Calculated properties

With PBEsol+DMFT, we obtain for AlZnCuNi (No. 35) a calculated band gap of 0.00 eV.
Calculations on ZnRu₃ (No. 123) with DFT (PBEsol) yield a V/N of 13.4 Å^3/atom.